According to PBE, the (001) surface of BaLa2ZrO6 [P21/c] (6.0 Å film) has an E_vac − E_VBM of 4.35 eV.
According to LDA, cubic PdSn3Cd4Li8 [Pm-3m] has a DOS within ~0.4 eV of EF of 0.300 states/eV per atom.
According to LDA, rhombohedral In2PAs(11-20) [R3m] (4.2 Å film) has an E_vac − E_VBM of 5.33 eV.
According to r²SCAN, the (110) surface of CsCl-type TlI [Pm-3m] (8.9 Å film) has an E_vac − E_VBM of 5.67 eV. Experiment gives TlI (Cmcm) an ionisation energy of 5.6 eV (photoelectric emission).
According to LDA, Fe substituting for Re in Re2B [I4/mcm] (1 in 16) has a substitutional energy of -0.29 eV.
At the HSE06 level, rock-salt cesium fluoride(110) (17.1 Å film) shows a CBM depth below vacuum of 0.83 eV.
At the PBE level, trigonal Cd6Te5Se [P31m] shows an elastic constant C13 of 23.89 GPa, an elastic constant C33 of 63.97 GPa, an elastic constant C44 of 11.20 GPa, a Hill-averaged Poisson ratio of 0.339, a polycrystalline longitudinal elastic wave velocity vl of 3.150 km s⁻¹ and a shear sound speed (polycrystalline) of 1.553 km s⁻¹.
At the PBE level, L10 PdAu [P4/mmm] shows a volume per atom of 16.7 Å3/atom.